Computed values

Calculations on HI adsorbed on Al/Rh-terminated RhAl(110) precovered with 4.9 I per nm² (1.01 nm² cell) with rev-vdW-DF2 (remark: an adsorbed state may be short-lived) yield a d(I–H) in the adsorbate of 1.65 Å.